First-principles data

With PET-OMAD-S (machine-learned potential), we obtain for PbTe3 (P4/mmm) a formation energy of -0.2 eV per atom. With r²SCAN+D3(BJ), we obtain for ZnAgCuGeS4 (I-4) a volume of 20 Å³ per atom. With HSE06+BSE, we obtain for ZrKCsF6 (P312) a binding energy of the lowest direct exciton of 3.837 eV, an energy of the lowest bright exciton of 6.059 eV and a refractive index at 589 nm with excitons of 1.475. With r²SCAN+D3(BJ), we obtain for BiAsTe3 (Cm) a mean distance from the Bi site to its first shell of neighbours of 3.071 Å. Calculations on NaGeO6I (P312) with GGA-PBEsol yield a lowest optical phonon at the zone centre (negative if imaginary) of 146.2 cm⁻¹. With TPSS, we obtain for SnTi4C2Se (P-6m2) a density of states within about 0.2 eV of the Fermi level of 0.449 states/eV per atom. With GGA-PBEsol, we obtain for ScGe2SbS5 (Cm) a lowest optical phonon at the zone centre (negative if imaginary) of -37.20 cm⁻¹. With GGA-PBEsol, we obtain for InIrHfMg (F-43m) an elastic constant C44 of 102.3 GPa and a Poisson's ratio (Hill average) of 0.342. Calculations on Al2GaTi3 (Cmmm) with GGA-PBEsol yield a calculated band gap of 0.0 eV. Calculations on Co3Si (Pm-3m) (+1.5% biaxial strain in the (111) plane) with r²SCAN+SOC (remark: doubtful: the run may have ended in a false, metastable or unconverged electronic or spin state) yield a density of states within about 0.2 eV of the Fermi level of 1.388 states/eV per atom, a largest spin moment on one atom of 1.319 μB and a largest orbital moment on one atom, in size of 0.066 μB. With HSE06+D3(BJ), we obtain for PtSnS2Te2 (P3m1) (+2% biaxial strain in the (0001) plane) a density of states within about 0.2 eV of the Fermi level of 0.162 states/eV per atom. Calculations on Cd3ZnSe4 (R3m) (at 1 GPa) with r²SCAN yield a volume of 27 Å³ per atom. With r²SCAN, we obtain for NbTaHfC3 (Imm2) (-0.5% uniaxial strain along [100]) a longest distance from Ta to its first shell of neighbours of 2.264 Å and a mean transverse strain of 0.108 %. With rVV10, we obtain for PbMnSeTe (Pmn21) (remark: not the ground state) a calculated band gap of 0.0 eV. With r²SCAN, we obtain for CoAg3C6As6 (P-31m) (remark: doubtful: two programs disagree under PBEsol) a lattice constant a of 7.359 Å. With DFT-LDA, we obtain for InPdSb (Fmmm) a density of states within about 0.2 eV of the Fermi level of 0.359 states/eV per atom. With N12, we obtain for VGeBi (I4mm) an elastic Debye temperature of 281.2 K. With HSE, we obtain for MgNb2Ti (P4/mmm) a lowest optical phonon at the zone centre (negative if imaginary) of 86.98 cm⁻¹. Calculations on V3Ta2WC3 (P3m1) with PET-OMat-S (machine-learned potential) yield a lowest optical phonon at the zone centre (negative if imaginary) of 50.48 cm⁻¹. With BEEF-vdW, we obtain for MoPd2 (R-3m) a volume of 16 Å³ per atom. With r²SCAN, we obtain for 2H-YCuO2 (P63/mmc) (remark: without LO-TO splitting) a highest zone-center phonon frequency of 737 cm⁻¹. Calculations on Cd2Pb2S3Se (R-3m) with GGA-PBEsol (remark: without LO-TO splitting) yield a highest zone-center phonon frequency of 243 cm⁻¹. With HSE, we obtain for GaIn3P3As (Pm) a calculated band gap of 1.2 eV. Calculations on In2Ga2AsBi3 (Pmm2) (on the lattice of In2Ga2AsSb3) with r²SCAN yield a calculated band gap of 0.0 eV. Calculations on TiZrGe2Si2 (F222) with GGA-PBEsol yield a bulk modulus of 134 GPa. Calculations on K2H2Te (C2/c) with DFT-LDA yield a hole mass (harmonic mean over directions) of 2.620 m_e. Calculations on SnTiNb2S8 (P-1) with vdW-DF yield a volume of 23 Å³ per atom. With PET-OMat-S (machine-learned potential), we obtain for Ti3W (Cmcm) a volume of 17 Å³ per atom. Calculations on 3R-indium monoselenide (-1.5% uniaxial strain along [1-100]) with B3LYP yield a calculated smallest direct gap of 1.456 eV. In the lab, unstrained InSe (rhombohedral, R3m) shows a smallest direct gap of 1.35 eV. With PET-OMat-S (machine-learned potential), we obtain for VWMo2Si8 (Pmmm) a formation energy of -0.4 eV per atom. Calculations on BaHOCl (P63mc) with PBEsol+D3(BJ) (remark: doubtful: it includes the strain energy of another functional's geometry) yield a formation energy of -2.3 eV per atom. Experiment gives BaCl2Ba(OH)2 (phase not stated) a formation enthalpy of -1824.4 kJ/mol (298 K). Calculations on SnInPt10 (C2/m) with GGA-PBEsol yield a formation energy of -0.2 eV per atom.